Simulation summary

At the DFT-PBEsol level, Al2As6BGa3 (space group P3m1, trigonal) (+1.6% (0001) biaxial strain, out-of-plane dimension fixed) shows a softest optical mode frequency at q = 0 (negative if unstable) of 40.92 cm^-1.
At the hybrid DFT (HSE06) level, AuC2K (space group P42/mmc, tetragonal) shows a softest optical mode frequency at q = 0 (negative if unstable) of 23.82 cm^-1.
According to DFT (r2SCAN), Heusler InMnPd2 has a softest optical mode frequency at q = 0 (negative if unstable) of 112.7 cm^-1.
According to MACE-MPA-0+D3(BJ) (machine-learned potential), GaLuO3 (space group R-3c, rhombohedral) has a softest optical mode frequency at q = 0 (negative if unstable) of -127.1 cm^-1.
At the PET-OMAD-S (machine-learned potential) level, MoSi2V (space group P2/m, monoclinic) shows a softest optical mode frequency at q = 0 (negative if unstable) of -132.8 cm^-1.
According to hybrid DFT (HSE06), AgPd2Zn (space group P4/mmm, tetragonal) has a softest optical mode frequency at q = 0 (negative if unstable) of 108.2 cm^-1.
At the PET-OMat-S (machine-learned potential) level, dibismuth tetroxide (space group C2/c, monoclinic) (ε_[100] = -2.4%, uniaxial) shows a softest optical mode frequency at q = 0 (negative if unstable) of 50.75 cm^-1.
According to WC, AgCa2Si (space group Fm-3m, cubic) has a softest optical mode frequency at q = 0 (negative if unstable) of 84.94 cm^-1.
At the rVV10 level, GeSSe5Si2 (space group P3m1, trigonal) shows a softest optical mode frequency at q = 0 (negative if unstable) of 21.43 cm^-1.
According to rVV10, Nb2S4Se4TiZr (space group C2/m, monoclinic) has a softest optical mode frequency at q = 0 (negative if unstable) of 70.38 cm^-1.
According to vdW-DF3-opt2, GeMnRhTi (space group F-43m, cubic) has a softest optical mode frequency at q = 0 (negative if unstable) of 211.1 cm^-1.
According to HSE12s, AlCuNiTi (space group F-43m, cubic) (+0.5% (001) biaxial strain) has a softest optical mode frequency at q = 0 (negative if unstable) of 131.5 cm^-1.